DFT results

- Al₂GaP₃ (Cmc2₁, orthorhombic): r2SCAN+rVV10 density 2.95 g cm⁻³, decomposition energy (negative if stable) 10 meV/atom, atomisation energy per atom 4.18 eV per atom
- HgW₅Ta₂Ti (P4/nmm, tetragonal): r²SCAN density 16.72 g cm⁻³, decomposition energy (negative if stable) 29 meV/atom, atomisation energy per atom 6.85 eV per atom, DOS at the Fermi level 0.46 per eV per atom
- Ni₁₄TiSi (Amm2, orthorhombic): r²SCAN density 8.61 g cm⁻³, decomposition energy (negative if stable) 107 meV/atom, atomisation energy per atom 4.77 eV per atom, DOS at the Fermi level 1.06 per eV per atom
- NaBa2AlO4 (P213): r²SCAN density 4.68 g cm⁻³, atomisation energy per atom 5.27 eV per atom